DFT results

## a-SiO<sub>2</sub> (4.1 OH/nm²), full inhibitor layer of bis(dimethylamino)dimethylsilane (bound by SiMe2(NMe2)2 + H* → SiC4H12N* + C2H7N), 1.45 nm² cell, 2.1 molecules per nm²
optB88-vdW//r2SCAN+rVV10 results
remark: r2SCAN+rVV10 missed its lab check on layers' densities and losses; one patch of a glass that a learned potential made; the slab has a lower form
mean per-molecule reaction energy (ΔE): -1.25 eV
reaction energy for re-adsorption of the most weakly bound molecule: -1.36 eV

## bare (110) face of molybdenum, full inhibitor layer of chlorotrimethylsilane (bound by SiMe3Cl → SiC3H9* + Cl*), 1.54 nm² cell, 2.0 molecules per nm²
optB88-vdW//r2SCAN+rVV10 results
remark: r2SCAN+rVV10 missed its lab check on layers' densities and losses; its electronic state is in doubt
mean per-molecule reaction energy (ΔE): -2.31 eV
reaction energy for re-adsorption of the most weakly bound molecule: -2.34 eV

## a-Al<sub>2</sub>O<sub>3</sub> (7.2 OH/nm²), full inhibitor layer of tris(dimethylamino)(methyl)silane (bound by SiMe(NMe2)3 + H* → SiC5H15N2* + C2H7N), 1.11 nm² cell, 1.8 molecules per nm²
optB88-vdW//r2SCAN+rVV10 results
remark: r2SCAN+rVV10 missed its lab check on layers' densities and losses; one patch of a glass that a learned potential made; the full layer is bonded otherwise than a lone molecule; the slab has a lower form
mean per-molecule reaction energy (ΔE): -1.57 eV
reaction energy for re-adsorption of the most weakly bound molecule: -1.53 eV

## a-HfO<sub>2</sub> (6.7 OH/nm²), full inhibitor layer of (diethylamino)trimethylsilane (bound by SiMe3(NEt2) + H* → SiC3H9* + C4H11N), 1.19 nm² cell, 2.5 molecules per nm²
ωB97M-V//r2SCAN+rVV10 results
remark: r2SCAN+rVV10 missed its lab check on layers' densities and losses; one patch of a glass that a learned potential made
mean per-molecule reaction energy (ΔE): -1.00 eV
reaction energy for re-adsorption of the most weakly bound molecule: -0.83 eV

## clean TiN(100), full inhibitor layer of thiophene (bound by thiophene → C4H3S* + ½ H2), 1.78 nm² cell, 3.9 molecules per nm²
rev-vdW-DF2//r2SCAN+rVV10 results
remark: r2SCAN+rVV10 missed its lab check on layers' densities and losses; its electronic state is in doubt; this layer may not form
mean per-molecule reaction energy (ΔE): -0.28 eV
reaction energy for re-adsorption of the most weakly bound molecule: -0.27 eV

## bare W(110), full inhibitor layer of butanethiol (bound by BuSH → C4H9* + S* + ½ H2), 1.48 nm² cell, 2.7 molecules per nm²
RPBE//r2SCAN+rVV10 results
remark: r2SCAN+rVV10 missed its lab check on layers' densities and losses; the first product reacted further; this form may be reached only by further steps
mean per-molecule reaction energy (ΔE): -2.41 eV
reaction energy for re-adsorption of the most weakly bound molecule: -1.88 eV

## bare (111) face of copper, full inhibitor layer of benzaldehyde (bound by benzaldehyde → C7H5O* + ½ H2), 1.48 nm² cell, 4.7 molecules per nm²
rev-vdW-DF2//r2SCAN+rVV10 results
remark: r2SCAN+rVV10 missed its lab check on layers' densities and losses; the full layer is unfavourable at 200 °C and 100 Pa; this layer may not form
mean per-molecule reaction energy (ΔE): -0.08 eV
reaction energy for re-adsorption of the most weakly bound molecule: 0.21 eV